Computed values

Formula  Space group  Theory  Remark  net magnetization [μB per atom]
Mo1 O8 V2  Cmm2  r²SCAN+rVV10  -  0.00
As1 Sc3 Se2  P$\bar{3}$m1  r²SCAN  -  0.00
In2Ga3As3S3  Pmm2  r²SCAN  -  0.00
Ag1 La2 Zn3  Fmmm  r²SCAN  -  0.00
P4 Zn1  P4$_{1}$2$_{1}$2  r²SCAN+rVV10  -  0.00
Ca1 Fe1 Mn2 O10 Sr3  I4mm  r²SCAN  the magnetic order is undecided  0.14
Al3 Er1 Ge3  R$\bar{3}$  HSE  4f moments left out  0.00
As2 Cu1 Ga3 Te2  C2  r²SCAN+rVV10  -  0.00
Al1 O4 Zn3  I$\bar{4}$2m  r²SCAN  -  0.00
C2 Re1 Y2  Pnma  r²SCAN  -  0.00
KBaCu2Te4  I4mm  GGA-PBEsol  -  0.00
O3 Y2  R$\bar{3}$c  r²SCAN  -  0.00